Calculated properties

At the PBEsol level, tetragonal SmZn2Al2 in I4/mmm (remark: not the ground state) shows a magnetic moment per atom of 1.16 Bohr magnetons per atom.